According to r2SCAN+rVV10, V3Te2 [#139] has a lowest zone-centre optic mode frequency (negative when imaginary) of 43.02 cm^-1.
According to HSE06 hybrid DFT, InSnBi [#216] has a lowest zone-centre optic mode frequency (negative when imaginary) of 69.66 cm^-1.
According to r2SCAN+D3(BJ), SrI2 [#166] has a lowest zone-centre optic mode frequency (negative when imaginary) of 70.97 cm^-1.
At the DFT (PBEsol) level, hafnon (HfSiO4) shows a lowest zone-centre optic mode frequency (negative when imaginary) of 135.4 cm^-1.
According to r2SCAN meta-GGA, ZrRuSe [#216] has a lowest zone-centre optic mode frequency (negative when imaginary) of 177.7 cm^-1.
At the HSE12s level, Sr2ScO4 [#139] shows a lowest zone-centre optic mode frequency (negative when imaginary) of 72.27 cm^-1.
According to r2SCAN+D3(BJ), Sn4SSe7 [#156] has a lowest zone-centre optic mode frequency (negative when imaginary) of 15.43 cm^-1.
According to SevenNet-0 (machine-learned potential), Cs3TeO4F [#215] has a lowest zone-centre optic mode frequency (negative when imaginary) of 37.03 cm^-1.
According to PET-OMat-S (machine-learned potential), CaLa2AuAl3Ge2 [#38] has a lowest zone-centre optic mode frequency (negative when imaginary) of 68.61 cm^-1.
At the MACE-MPA-0+D3(BJ) (machine-learned potential) level, BaCaO2 [#194] shows a lowest zone-centre optic mode frequency (negative when imaginary) of 67.10 cm^-1.
At the HSE06 hybrid DFT level, Rb3K3OSe2 [Fmm2] shows a lowest zone-centre optic mode frequency (negative when imaginary) of -37.64 cm^-1.
According to MACE-MPA-0 (machine-learned potential), Ba2EuCaMg2 [#139] (remark: not the ground state) has a lowest zone-centre optic mode frequency (negative when imaginary) of 42.85 cm^-1.
At the rVV10 level, 1T-PdSe2 [P-3m1] (at 4 GPa) (remark: doubtful: the k-mesh, or the interpolation on it, may be too coarse) shows a lowest zone-centre optic mode frequency (negative when imaginary) of 101.5 cm^-1.
According to DFT (PBEsol), La6Te4SO [#12] (under an applied pressure of 8 GPa) has a lowest zone-centre optic mode frequency (negative when imaginary) of 54.16 cm^-1.
According to SevenNet-0 (machine-learned potential), Ba3SrNb2O9 [#164] has a lowest zone-centre optic mode frequency (negative when imaginary) of -81.86 cm^-1.
According to r2SCAN meta-GGA, 8H-SiC [#186] (+3% [0001] uniaxial strain) has a lowest zone-centre optic mode frequency (negative when imaginary) of 113.4 cm^-1, an orientation-averaged phonon thermal conductivity at room temperature of 278.8 W/m·K, a κL (⊥ c, 300 K) of 314.4 W/m·K, a phonon thermal conductivity along the c-axis at room temperature of 207.5 W/m·K and a mean phonon thermal conductivity κph at room temperature, excluding phonon-isotope scattering of 312.8 W/m·K. Measurements on SiC (4H, P63mc) find a thermal conductivity of 4.9 W/(cm K), or 490 W/(m K) (very high purity, lightly n-type). Measurements on unstrained SiC (6H, P63mc) find a thermal conductivity of 273 W/(m K) (single crystal, along c, 300 K, semi-insulating). Measurements on unstrained SiC (hexagonal α, P63mc) find a thermal conductivity of 490 W/(m K) (single crystal, in the basal plane, 298 K).
According to r2SCAN meta-GGA, CsAcTeSe [#160] (+1% [11-20] uniaxial strain) has a lowest zone-centre optic mode frequency (negative when imaginary) of 45.50 cm^-1, a relative permittivity εr (electronic contribution, averaged over directions) of 4.764 and a static refractive index n(0) averaged over directions of 2.183.
At the r2SCAN meta-GGA level, Ca3MoO6 [#148] shows a lowest zone-centre optic mode frequency (negative when imaginary) of 111.8 cm^-1.
At the PET-OMat-S (machine-learned potential) level, Ga3PAsSb [#8] shows a lowest zone-centre optic mode frequency (negative when imaginary) of 64.93 cm^-1, an orientation-averaged phonon thermal conductivity at room temperature of 17.77 W/m·K and a mean phonon thermal conductivity κph at room temperature, excluding phonon-isotope scattering of 18.14 W/m·K.
At the SevenNet-0 (machine-learned potential) level, Si2ClF5 [#107] (remark: doubtful: it relaxed to a cell whose proportions differ from the given one's by over 8%) shows a lowest zone-centre optic mode frequency (negative when imaginary) of -117.3 cm^-1.
At the r2SCAN meta-GGA level, RbPBr6 [C2/m] (-1.5% biaxial strain in the (001) plane) shows a lowest zone-centre optic mode frequency (negative when imaginary) of 18.96 cm^-1.
According to BEEF-vdW, SrCO3 [#160] has a lowest zone-centre optic mode frequency (negative when imaginary) of 57.30 cm^-1.
At the MACE-MPA-0 (machine-learned potential) level, YCuTe2O8 [#2] (constrained to the YCuW2O8 lattice) shows a lowest zone-centre optic mode frequency (negative when imaginary) of -85.26 cm^-1.
At the SevenNet-0 (machine-learned potential) level, SrNb2O6 [C2/m] shows a lowest zone-centre optic mode frequency (negative when imaginary) of 97.19 cm^-1.
At the GFN1-xTB (tight binding) level, SnGe6Si [#156] (under an applied pressure of 0.5 GPa) shows a lowest zone-centre optic mode frequency (negative when imaginary) of 30.80 cm^-1.
At the r2SCAN+D3(BJ) level, TiPt2Se3Te3 [#156] shows a lowest zone-centre optic mode frequency (negative when imaginary) of 25.98 cm^-1.
At the r2SCAN meta-GGA level, SnSiO4 [#65] (+1% [001] uniaxial strain) shows a lowest zone-centre optic mode frequency (negative when imaginary) of 152.8 cm^-1, an orientation-averaged phonon thermal conductivity at room temperature of 24.96 W/m·K and a mean phonon thermal conductivity κph at room temperature, excluding phonon-isotope scattering of 25.87 W/m·K.
At the r2SCAN meta-GGA level, HfTiMnNi [#99] (constrained to the HfTiMnRh lattice) shows a lowest zone-centre optic mode frequency (negative when imaginary) of 108.2 cm^-1.
According to r2SCAN meta-GGA, GaAlNP [R3m] (+0.5% biaxial strain in the (0001) plane) has a lowest zone-centre optic mode frequency (negative when imaginary) of 131.4 cm^-1.
According to r2SCAN meta-GGA, alpha-Ta2C [P-3m1] (-0.8% biaxial strain in the (11-20) plane) has a lowest zone-centre optic mode frequency (negative when imaginary) of 125.0 cm^-1.
According to optB88-vdW, Rb2LiSb [#216] has a lowest zone-centre optic mode frequency (negative when imaginary) of 69.41 cm^-1.
At the HSE12s level, rutile VO2 [P42/mnm] shows a lowest zone-centre optic mode frequency (negative when imaginary) of -123.8 cm^-1.